Calculated properties

| Compound | Space group | System | measured | Functional | Remark | Energy of formation [eV per atom] |
|---|---|---|---|---|---|---|
| SSe7Sn2W2 | P3m1, No. 156 | - | - | r²SCAN | doubtful: it includes the strain energy of another functional's geometry | -0.27 |
| Ge7Nb8V2 | P-31m, No. 162 | - | - | PBE | - | -0.44 |
| CuSe | P63/mmc | started as NiAs type | CuSe (α, P63/mmc): formation enthalpy -39.5 kJ/mol, or -0.205 eV/atom (298.15 K, direct synthesis calorimetry) | MACE-MPA-0 (machine-learned potential) | - | -0.06 |
| AlGaIn2S6 | R3, No. 146 | R3 order with 12% unlike pairs | - | PET-OMat-S (machine-learned potential) | - | -0.62 |
| B3NP2 | P3m1, No. 156 | - | - | WC | doubtful: it includes the strain energy of another functional's geometry | -0.30 |
| CoIr2PtSi4 | Pm, No. 6 | - | - | SevenNet-0 (machine-learned potential) | - | -0.69 |
| AlGa3O6 | R-3, No. 148 | - | - | LDA | doubtful: it includes the strain energy of another functional's geometry | -2.52 |
| LaO6Sc2Y | P4/mmm, No. 123 | - | - | r²SCAN | - | -3.54 |
| Br2KPSn | P-6m2, No. 187 | - | - | PW91 | - | -0.78 |
| Bi3OTe2 | P-3m1, No. 164 | - | - | PBE+D4 | - | -0.33 |
| Ba2LaO6Ru | R-3, No. 148 | - | - | MACE-MPA-0 (machine-learned potential) | - | -2.52 |
| cubic platinum dibismuthide | - | - | - | r²SCAN | - | -0.27 |